DFT results

- the reaction cyclo[CH(O)CHCHCHCH]* → (Cp)* + O* on Ir(100): optB88-vdW//rev-vdW-DF2 (remark: the same calculation in rev-vdW-DF2 missed its lab check) activation energy from the adsorbed reactant 0.60 eV